Task: estimate the r²SCAN+rVV10 shifted to the HSE06 gap result for C₁₆H₁₆Cl₂N₄ in P1̄, triclinic.
Answer: refractive index at long wavelengths 1.78, electronic permittivity 3.16, refractive index at 589 nm 1.83, birefringence at long wavelengths 0.299, birefringence at 589 nm 0.360 and Abbe number 17